gas-phase reaction InMe2Cl → InMeCl + Me by ωB97M(2)//PBE0-D3(BJ) (remark: not checked against measurements) -> bond dissociation enthalpy at 298 K 266.8 kJ mol⁻¹
gas-phase reaction Sb(CF3)3 → Sb(CF3)2 + CF3 by CCSD(T)//PBE0-D3(BJ) -> bond dissociation enthalpy at 298 K 226.0 kJ mol⁻¹
the gas-phase reaction AuMe3(NMe3) → AuMe3 + NMe3 by CCSD(T)//PBE0-D3(BJ) -> bond dissociation enthalpy at 298 K 124.3 kJ mol⁻¹
the gas-phase reaction SbMe2(tBu) → SbMe2 + tBu by CCSD(T)//PBE0-D3(BJ) -> bond dissociation enthalpy at 298 K 222.9 kJ mol⁻¹
the gas-phase reaction Sc(vinyl)Cl2 → ScCl2 + vinyl by PBE0-D3(BJ) (remark: not checked against measurements) -> bond dissociation enthalpy at 298 K 329.2 kJ mol⁻¹, entropy of reaction, ΔS_rxn (T = 298 K, P = 1 bar) 162 J/(mol K)
the gas-phase reaction Zr(NMe2)3(OH) → Zr(NMe2)3 + OH by PBE0-D3(BJ) (remark: not checked against measurements) -> bond dissociation enthalpy at 298 K 512.4 kJ mol⁻¹, entropy of reaction, ΔS_rxn (T = 298 K, P = 1 bar) 122 J/(mol K)
the gas-phase reaction SiMe3(NMe2) → SiMe3 + NMe2 by CCSD(T)//PBE0-D3(BJ) (remark: not checked against measurements) -> bond dissociation enthalpy at 298 K 399.9 kJ mol⁻¹
the gas-phase reaction Sb(OMe)3 → Sb(OMe)2 + OMe by ωB97M-V//PBE0-D3(BJ) in PySCF (remark: not checked against measurements) -> bond dissociation enthalpy at 298 K 310.6 kJ mol⁻¹
gas-phase reaction SnCl(NH2)3 → Sn(NH2)3 + Cl by r2SCAN-D4//PBE0-D3(BJ) -> bond dissociation enthalpy at 298 K 368.7 kJ mol⁻¹
gas-phase reaction Zn(tBu)Cl → ZnCl + tBu by ωB97M(2)//PBE0-D3(BJ) (remark: the same calculation in ωB97M-V missed its lab check) -> bond dissociation enthalpy at 298 K 266.8 kJ mol⁻¹
gas-phase reaction W(vtms)(CO)5 → W(CO)5 + SiMe3(vinyl), vtms: vinyltrimethylsilane by PBE0-D3(BJ) (remark: this method missed its lab check) -> bond dissociation enthalpy at 298 K 147.0 kJ mol⁻¹, entropy of reaction, ΔS_rxn (T = 298 K, P = 1 bar) 190 J/(mol K)
gas-phase reaction BMe2 → BMe + Me by ωB97M-V//PBE0-D3(BJ) (remark: not checked against measurements) -> bond dissociation enthalpy at 298 K 307.4 kJ mol⁻¹, ΔGr at 298 K and 1 bar 270 kJ mol⁻¹, ΔGr at 500 K and 1 bar 243 kJ mol⁻¹, ΔGr at 700 K and 1 bar 216 kJ mol⁻¹
gas-phase reaction Zr(NMe2)(OMe)3 → Zr(OMe)3 + NMe2 by ωB97M-V//PBE0-D3(BJ) (remark: not checked against measurements) -> bond dissociation enthalpy at 298 K 351.2 kJ mol⁻¹, ΔGr at 298 K and 1 bar 296 kJ mol⁻¹, ΔGr at 500 K and 1 bar 256 kJ mol⁻¹, ΔGr at 700 K and 1 bar 217 kJ mol⁻¹
gas-phase reaction TeH → Te + H by CCSD(T)//PBE0-D3(BJ) (remark: spin-orbit coupling is treated only roughly) -> bond dissociation enthalpy at 298 K 272.6 kJ mol⁻¹
the gas-phase reaction Ge(NHtBu)4 → Ge(NHtBu)3 + NHtBu by r2SCAN-D4//PBE0-D3(BJ) (remark: not checked against measurements) -> bond dissociation enthalpy at 298 K 276.5 kJ mol⁻¹
gas-phase reaction ZnCl(OEt) → ZnCl + OEt by r2SCAN-D4//PBE0-D3(BJ) (remark: not checked against measurements) -> bond dissociation enthalpy at 298 K 323.5 kJ mol⁻¹
gas-phase reaction NI2 → NI + I by PBE0-D3(BJ) (remark: not checked against measurements) -> bond dissociation enthalpy at 298 K 128.0 kJ mol⁻¹, entropy of reaction, ΔS_rxn (T = 298 K, P = 1 bar) 114 J/(mol K)
gas-phase reaction MgCp(NiPr2) → MgCp + NiPr2 by ωB97M-V//PBE0-D3(BJ) (remark: not checked against measurements) -> bond dissociation enthalpy at 298 K 306.9 kJ mol⁻¹, ΔGr at 298 K and 1 bar 258 kJ mol⁻¹, ΔGr at 500 K and 1 bar 222 kJ mol⁻¹, ΔGr at 700 K and 1 bar 186 kJ mol⁻¹
gas-phase reaction BCl2(Me-amd) → BCl(Me-amd) + Cl, Me-amd: N,N'-dimethylacetamidinato by ωB97M-V//PBE0-D3(BJ) (remark: not checked against measurements) -> bond dissociation enthalpy at 298 K 437.1 kJ mol⁻¹, ΔGr at 298 K and 1 bar 396 kJ mol⁻¹, ΔGr at 500 K and 1 bar 366 kJ mol⁻¹, ΔGr at 700 K and 1 bar 336 kJ mol⁻¹
the gas-phase reaction SnCl4(NH3) → SnCl4 + NH3 by r2SCAN-D4//PBE0-D3(BJ) (remark: not checked against measurements) -> bond dissociation enthalpy at 298 K 65.7 kJ mol⁻¹
the gas-phase reaction Ti(C5Me5)(NH2)3 → Ti(C5Me5)(NH2)2 + NH2 by r2SCAN-D4//PBE0-D3(BJ) (remark: not checked against measurements) -> bond dissociation enthalpy at 298 K 328.3 kJ mol⁻¹
gas-phase reaction Sn(NMe2)3(OH) → Sn(NMe2)2(OH) + NMe2 by CCSD(T)//PBE0-D3(BJ) (remark: not checked against measurements) -> bond dissociation enthalpy at 298 K 244.3 kJ mol⁻¹
the gas-phase reaction Mo(NMe2)5 → Mo(NMe2)4 + NMe2 by PBE0-D3(BJ) (remark: not checked against measurements) -> bond dissociation enthalpy at 298 K 118.8 kJ mol⁻¹, entropy of reaction, ΔS_rxn (T = 298 K, P = 1 bar) 199 J/(mol K)
gas-phase reaction HfCl3(NMe2) → HfCl3 + NMe2 by CCSD(T)//PBE0-D3(BJ) (remark: not checked against measurements) -> bond dissociation enthalpy at 298 K 410.6 kJ mol⁻¹